Computed values

Calculations on triclinic Rb<sub>2</sub>Li<sub>2</sub>ZrS<sub>4</sub> in P1 with DFT-PBEsol (remark: doubtful) yield a mean electron effective mass of 4.91 electron masses.
Calculations on trigonal SrMg<sub>2</sub>Sb<sub>2</sub>O<sub>8</sub> in P-3 with DFT (r2SCAN) yield an elastic constant C33 of 99.09 GPa, an elastic constant C44 of 12.86 GPa, a Poisson's ratio (Hill average) of 0.378, a longitudinal speed of sound in a polycrystal of 5.071 km/s, a transverse speed of sound in a polycrystal of 2.250 km/s and an elastic Debye temperature of 292.6 K.